Computed values

At the LAK level, rhombohedral As2Mg2O8Pb (R-3, #148) (remark: doubtful: it includes the strain energy of another functional's geometry) shows an E_f of -2.1 eV atom⁻¹.
According to DD-r²SCANH, triclinic C7H5NO5 (P-1, #2) (+0.8% biaxial strain in the (100) plane) has a calculated band gap of 5.2 eV.
At the PBEsol+D3 level, monoclinic C6H8N2Se2 (P2_1/c, #14) shows a calculated band gap of 0.5 eV.
At the r²SCAN level, orthorhombic LaMgNO (Pca2_1, #29) shows a hole effective mass m_h* harmonically averaged over directions of 0.879 m_e, a shear modulus (VRH average) of 42.41 GPa, a Young's modulus E in the Hill approximation of 111.7 GPa, a VRH Poisson's ratio of 0.317 and a longitudinal sound speed in the polycrystalline material of 5.561 km/s.